Simulation summary

According to PET-OMAD-S (machine-learned potential), the tantalum niobium tungsten carbide TaNb6WC4 (space group P3m1, No. 156) has an incompressibility of 205 GPa.
According to PET-MAD-S 1.6 (machine-learned potential), ordered AlP0.5Sb0.5 (space group P3m1, No. 156) (fixed Ga2PSb cell) has an incompressibility of 67 GPa.
At the BEEF-vdW level, Cu2ZnTiS2Se2 (space group Fmm2, No. 42) shows an incompressibility of 63 GPa.
At the DFT (r2SCAN) level, HfNbInC (space group P-3m1) shows an incompressibility of 153 GPa.
At the DFT (PBEsol) level, YPdAs2 (space group P4/nmm) shows an incompressibility of 97 GPa.
According to MACE-MPA-0 (machine-learned potential), Co2Al2Cu intermetallic (space group R3m, No. 160) has an incompressibility of 132 GPa.
According to SevenNet-0 (machine-learned potential), the magnesium bismuth nitride MgBi2N (space group P63/mmc, No. 194) has an incompressibility of 58 GPa.
At the PET-OMat-S (machine-learned potential) level, ZnAlGaSe2Te2 (space group C2, No. 5) shows an incompressibility of 33 GPa.
According to MACE-MPA-0 (machine-learned potential), the yttrium scandium gallium nitride Y6ScGaN8 (space group P2/m, No. 10) has an incompressibility of 150 GPa.
According to PET-OMAD-S (machine-learned potential), the sodium lithium gallium carbide Na3LiGa4C4 (space group P-6m2, No. 187) has an incompressibility of 72 GPa.
According to PET-MAD-S 1.6 (machine-learned potential), the hafnium cadmium carbide Hf3CdC2 (space group P63/mmc, No. 194) has an incompressibility of 141 GPa.
At the MACE-MPA-0+D3(BJ) (machine-learned potential) level, SrLaPSe (space group R3m) shows an incompressibility of 56 GPa.
At the hybrid DFT (HSE06) level, La8AsP3Sb4 (space group I4/mmm) shows an incompressibility of 64 GPa.
At the MACE-MPA-0 (machine-learned potential) level, ScPtAgAl intermetallic (space group F-43m, No. 216) shows an incompressibility of 122 GPa.
At the optPBE-vdW level, the magnesium scandium selenide MgSc2Se4 (space group I-4, No. 82) shows an incompressibility of 25 GPa.
At the GFN1-xTB (tight binding) level, Nb8Cd intermetallic (space group I4/mmm, No. 139) shows an incompressibility of 83 GPa.
According to DFT (PBEsol), the nickel palladium silicide NiPdSi (space group P4/nmm, No. 129) has an incompressibility of 208 GPa.
At the DFT (PBEsol) level, RhCo3Ni2Al6 intermetallic (space group I4/mmm, No. 139) shows an incompressibility of 187 GPa.
At the optPBE-vdW level, the lithium silver carbide LiAgC2 (space group P-6m2, No. 187) shows an incompressibility of 41 GPa.
According to DFT (PBEsol), scheelite-type PbWO4 (space group I41/a, No. 88) has an incompressibility of 75 GPa. Experimentally, PbWO4 (I41/a) has a bulk modulus of 67 GPa.
According to DFT (LDA), Co4AgFe (space group Pmm2) has an incompressibility of 215 GPa.
At the PET-OMat-S (machine-learned potential) level, VRuGa intermetallic (space group P63/mmc, No. 194) shows an incompressibility of 198 GPa.
At the PET-OMat-S (machine-learned potential) level, CdIrLi2 intermetallic (space group I4/mmm, No. 139) shows an incompressibility of 73 GPa.
At the SevenNet-l3i5 (machine-learned potential) level, Re2IrNi3Ga2 intermetallic (space group P-4m2, No. 115) (remark: doubtful: it relaxed to a cell whose proportions differ from the given one's by over 8%) shows an incompressibility of 239 GPa.